Simulation summary

r²SCAN+rVV10 gives the cobalt titanium telluride CoTi$_{2}$Te$_{5}$ in P$\bar{3}$m1 a density ρ of 6.66 g/cm³, a signed distance to the hull of all other phases (positive above) of 53 meV atom⁻¹, an E$_{coh}$ of 4.02 eV atom⁻¹ and a total DOS at the Fermi energy of 0.52 per eV per atom.